Calculated properties

* trigonal NaInSb (01-11) surface in P-3m1: r2SCAN+rVV10 γ_surf 0.37 J/m^2
* Ca2TiVN4 in P4mm, (101) surface: r2SCAN γ_surf 1.15 J/m^2
* trigonal CsKNaSb (0001) surface in P-3m1: r2SCAN γ_surf 0.07 J/m^2
* cubic Ta6ReAu (110) surface in Pm-3: r2SCAN γ_surf 3.11 J/m^2
* orthorhombic AgInS2 (011) surface in Pnma: r2SCAN (remark: perhaps lowered by a distortion) γ_surf 0.40 J/m^2
* tetragonal Mn4NiPt3 (110) surface in I4/mmm: r2SCAN γ_surf 2.07 J/m^2
* Ta3Fe3BiSb2 in P3m1, (10-11) surface, no spin: r2SCAN (remark: may be polar) γ_surf 2.06 J/m^2
* monoclinic Cu2GeS3 in Cc, (110) surface: r2SCAN γ_surf 0.44 J/m^2